Calculations on neutral V_{S} (site 2 of 6) in NaYP2S6 (P-1) (40-atom cell, μ_i = μ_i(pure element)) with MACE-MPA-0 (machine-learned potential) yield an E_f of 1.00 eV.

Calculations on a (110)-oriented surface of Mg-Sc-Co compound Mg2Sc2Co (I4/mmm) (thickness t = 8.8 Å) with DFT-r2SCAN yield a magnetization M of 0.06 μB per atom.

With DFT-r2SCAN, we obtain for Nb_{Sc} in Sc-Rh-In compound ScRhIn5 (P4/mmm) (site fraction 1/4) a substitutional energy of 2.15 eV.

With DFT-r2SCAN, we obtain for a neutral Sr vacancy in Ba2SrZn2Ga2 (R-3m) (28-atom cell) a mean radial shift ⟨Δr⟩ of the defect's first neighbours (negative if inward) of -0.014 Å and a maximum change in position of a host atom of 0.116 Å.

With DFT-r2SCAN, we obtain for Zn_{Cd} in MgCdSi2P4 (I-4) (site fraction 1/4) a substitutional energy of -0.22 eV.

Calculations on SrLaCuTe3 (strontium lanthanum copper telluride) (P2_1/m) with DFT-PBEsol (remark: without LO-TO splitting) yield a top zone-centre optical mode of 156 cm⁻¹.

Calculations on neutral Ti_{Ga} in Ti5Ga2C3 (titanium gallium carbide) (R-3m) (40-atom supercell) with DFT-r2SCAN yield a mean radial shift ⟨Δr⟩ of the defect's first neighbours (negative if inward) of 0.014 Å and a maximum change in position of a host atom of 0.079 Å.

With DFT-PBEsol, we obtain for a (0001)-oriented surface of Co-Pt-Al compound CoPt2Al4 (R-3m) (thickness t = 20.3 Å) (remark: doubtful: the average over energy may be far from the value at the Fermi level itself, and can even change the other way) a N(E) within ~0.2 eV of E_F of 0.170 states/eV per atom.